DFT results

## O dangling bond (backed by one Hf) with Cl in place of the O near the interface of amorphous HfO2 on monolayer WSe2, distance from interface 1 into the amorphous HfO2: 1.3 Å
r2SCAN+rVV10 results
remark: one site in one model; shallow levels aren't counted
stable net charge for a Fermi energy anywhere between the band edges of the WSe2 monolayer: 0.00 e